DFT results

Within PET-OMat-S (machine-learned potential), Co7Ge (space group Fm-3m) is found to have a polycrystalline P-wave velocity of 5.189 km s⁻¹, an isotropic aggregate VS of 2.940 km s⁻¹ and a Debye temperature (elastic) of 436.7 K.
TlTaO4 (space group P2/c) was studied in SevenNet-l3i5+D3(BJ) (machine-learned potential), where its isotropic shear modulus μ (Hill approximation) equals 45.64 GPa, its Hill Young's modulus EH equals 123.8 GPa, its Voigt-Reuss-Hill Poisson ratio ν_VRH equals 0.357, its polycrystalline P-wave velocity equals 4.627 km s⁻¹, its isotropic aggregate VS equals 2.185 km s⁻¹ and its Debye temperature (elastic) equals 311.2 K.